Computed values

β-Si3N4(0001) with surface densities of 6.0 nm⁻² for NH2 and 6.0 nm⁻² for NH, band of the antisymmetric deformation of CH3 bonded to N (8 modes per cell) at the reacting site before the step N-Hf(NH2)(NMe2)2* + NH3 → N-Hf(NH2)2(NMe2)* + HNMe2 (earlier: Hf(NMe2)4 binds at N-H and loses NMe2 as HNMe2, then NH3 replaces the grafted group's NMe2 with NH2, releasing HNMe2), cell covering 1.5 square nanometres; rev-vdW-DF2 (remark: such values missed their lab check in r2SCAN+rVV10); intensity-weighted band center in the harmonic approximation: 1429 cm^-1
alpha-cristobalite SiO2 (101) surface carrying 4.9 × 10¹⁴ single silanols/cm², band of the O-H stretch of hydrogen-bonded OH bonded to Hf and Si (one mode per cell) at the reacting site before the step O-HfBr3* + H2S → O-HfBr2(SH)* + HBr (earlier: HfBr4 binds at O-H and loses Br as HBr), cell covering 1.6 square nanometres; GGA-PBEsol (remark: such values missed their lab check in r2SCAN+rVV10); harmonic vibrational frequency: 3237 cm^-1